Computed values

We ran HISS + transition-state theory with a kT/h prefactor on a Si3≡Si• dangling bond near the HfO₂/Si(001) interface (0.6 Å into the Si from interface 1, the upper (001) face of Si against HfO2, total charge 0, reaction: Si-H + HF → Si-F + H2) (remark: one path at one site in one model; an end point may not be fully relaxed; more than one step, with one saddle converged; not checked against measurements) and found that its log10 of the zero-point-corrected forward rate per second (at 125 °C) is -4.3 and its log10 of the zero-point-corrected forward rate per second (at 400 °C) is 3.0.